formula	space group	system	method	remark	result
CoSi2	-	(223) surface, fluorite structure, unreconstructed, terrace ending in a whole Si-Co-Si layer, vicinal to (111), second lowest-energy edge termination in PBEsol at midway chemical potentials, whose least coordinated atom is Si with 5 neighbours, stoichiometric	r2SCAN+rVV10 on rescaled PBEsol geometries	not checked against measurements	surface energy 2.2 J/m2
gaseous V(OH)3	-	name: trihydroxovanadium	ωB97M-V//ωB97X-D3(BJ)	-	V 3d share of the orbital emptied by vertical ionization 80 %; O 2p share of the orbital emptied by vertical ionization 13 %; share of the orbital emptied by vertical ionization that lies outside the free atoms' occupied shells 4 %; root-mean-square radius of the orbital emptied by vertical ionization 1.1 Å
complex formation in water (C2H4O3 + [TiO(OH)4]²⁻ → [TiO(C2H2O3)(OH)2]²⁻ + 2 H2O)	-	ligand, in any protonation state: glycolate	r2SCAN-D4/SMD//B3LYP-D4 with no outer waters	not checked against measurements, and ωB97M-V/SMD's mean absolute error on binding constants is 8.1 log units	log10 of the equilibrium constant at 25 °C 16.0
OH⁻ attack on a Ga(OH)2(H2O)-AsH2 cluster representing GaAs with Ga–As bond rupture in aqueous medium	-	extra explicit H2O: 6, etchant: 1 mol/L, reaction type: hydrolysis	ωB97M-V/SMD//B3LYP-D4	this method missed its lab check; no saddle was found, so a constrained structure stands in for it; includes the metal's uptake of water; the metal may hold too few waters	electronic energy of the first transition state relative to the separated reactants (Ga-As breaks) -42.7 kJ/mol
gas-phase ligand exchange Si(CH3)3(N(CH3)2) + BH3 → SiH(CH3)3 + BH2N(CH3)2	-	-	transition-state theory with Eckart tunneling on ωB97M-V//ωB97X-D3(BJ)	not checked against measurements; overstated, as the saddle lies below the reactants	log10 of the rate constant in cm³ molecule⁻¹ s⁻¹ (100 °C, high-pressure limit) -10.7; log10 of the rate constant in cm³ molecule⁻¹ s⁻¹ (200 °C, high-pressure limit) -11.5; log10 of the rate constant in cm³ molecule⁻¹ s⁻¹ (300 °C, high-pressure limit) -12.1; log10 of the rate constant in cm³ molecule⁻¹ s⁻¹ (400 °C, high-pressure limit) -12.4
amorphous In-Ga-Zn oxide (In:Ga:Zn = 2:2:1)	-	Ga atom (bonded to 4 O at 1.84 to 1.87 Å) (the lower in coupling of 2 such), defect-free, quenched sample 5	DFT (r2SCAN)	such values missed their lab check; a learned potential made the glass	quadrupole coupling C_Q of ⁷¹Ga -10.2 MHz; field-gradient asymmetry η 0.67
HN(CH3)2 adsorbate on the Al/Sc-terminated Al3Sc(111) facet	-	-	optB88-vdW//rev-vdW-DF2	the same calculation in rev-vdW-DF2 missed its lab check	adsorption energy (negative if bound) -1.20 eV; formation energy (against CH4(g), NH3(g) and H2(g)) 0.68 eV
clean Si(001)-2×1	-	band of the symmetric Si-Cl stretch of Cl bonded to Si (mixed with the motion of the slab's own bonds; Si-Si stretch of Si bonded to two Cl and two Si; one mode per cell) at the reacting site after the step SiCl2(g) → SiCl2* (at the two atoms of one dimer (bare Si and bare Si)), 2.4 nm² cell	rev-vdW-DF2	the product may have lower forms	mean length of the stretching bonds 2.068 Å
HCOOH on clean α-MoO3(010)	-	molecularly adsorbed at 0.77 per nm²	rev-vdW-DF2//r2SCAN+rVV10	-	adsorption energy (negative if bound) -0.35 eV
dissociative attachment of a free electron to TiCl3(OAc) (gas phase, products TiCl2(OAc)⁻ and Cl)	-	-	B2GP-PLYP-D3(BJ)//ωB97X-D3(BJ)	not checked against measurements	thermochemical threshold energy at 0 K 2.05 eV
gas-phase dissociative ionization e⁻ + dmbd → CH3C(CH2)C(CH)CH3 + H⁺ + 2 e⁻	-	parent molecule: 2,3-dimethyl-1,3-butadiene	r2SCAN-D4//ωB97X-D3(BJ)	-	thermochemical threshold energy at 0 K 18.13 eV
wurtzite zinc monoxide	P6_3mc	Ni(Zn) center, defect conc. 1E20/cm3, q = +1, 3 unpaired e⁻, excl. free-carrier scattering	PBEsol (partly with r2SCAN force constants) + T-matrix and Boltzmann transport	the same calculation in r2SCAN missed its lab check on dopants that give free carriers; the defect's scattering is probably a little low; leaves out scattering by the defect's spin or reorientation	mean phonon-defect scattering rate (1.5 THz) 0.34 ns⁻¹; mean phonon-defect scattering rate (2 THz) 1.1 ns⁻¹; mean phonon-defect scattering rate (3 THz) 13 ns⁻¹; mean phonon-defect scattering rate (4 THz) 16 ns⁻¹
clean (110) surface of molybdenum	-	reaction Mo(NtBu)2(NMe2)2 → Mo(NtBu)2(NMe2)* + NMe2* (Mo(NtBu)2(NMe2)2 = bis(tert-butylimido)bis(dimethylamido)molybdenum) at a full inhibitor layer of butanethiol (bound by BuSH → C4H9S* + ½ H2; 5.9 per nm²), 1.54 nm² supercell	rev-vdW-DF2//r2SCAN+rVV10	not checked against measurements; a surface atom is drawn up, over an unknown barrier; its electronic state is in doubt; the top may be a constrained point on the way into the layer	transition-state energy (relative to the separated reactants) 7.41 eV; shift of the transition-state energy by the inhibitor (inhibited less uninhibited surface, each at its best site) 11.43 eV
aqueous-phase Si–Ge bond scission by HF2⁻ in the Si(OSiH3)2(GeH3)-GeH3 model cluster for SiGe under native oxide	-	microsolvated by 3 extra waters, 1 mol/L etchant, associative route	r2SCAN-D4/SMD//B3LYP-D4	this method missed its lab check	Gibbs energy of the reactant complex relative to the separated reactants (25 °C) 30.0 kJ/mol; Gibbs energy of the first transition state relative to the separated reactants (Si-F forms, 25 °C) 42.9 kJ/mol; Gibbs energy of the first intermediate relative to the separated reactants (adduct, 25 °C) 31.4 kJ/mol; Gibbs energy of the second transition state relative to the separated reactants (Si-Ge breaks, 25 °C) 42.2 kJ/mol; Gibbs energy of the second intermediate relative to the separated reactants (with the bond broken and a new group on the center, 25 °C) 20.5 kJ/mol; Gibbs energy of the third transition state relative to the separated reactants (H transfer, 25 °C) 38.3 kJ/mol
OH-terminated α-cristobalite SiO2(101) with 4.9 single Si-OH groups per nm²	-	gain peak (mostly the O-H stretch of hydrogen-bonded OH bonded to Si) in the infrared difference spectrum (after less before, reacting groups only, field normal to the surface, 20 cm-1 line width) of the step O-H* + Ru(EtCp)(dmpd) → O-Ru(EtCp)* + Hdmpd (dmpd = 2,4-dimethylpentadienyl), cell area 1.6 nm²	r2SCAN+rVV10	such values missed their lab check in r2SCAN+rVV10; the product may have lower forms	harmonic wavenumber 3506 cm-1
Gd,Ce-codoped polar orthorhombic (Pca2_1) HfO2 with Gd on 6.25% and Ce on 3.12% of the cation sites and compensating vacancies on 1.56% of the O sites	-	stress-free cell, one SQS of composition Hf29Gd2CeO63, uniform +P to -P reversal, polar ↔ spacer layers	HSE06 on r2SCAN+rVV10 geometries	another path to the same state is lower; 4f levels left out	computed band gap (at the transition state) 3.7 eV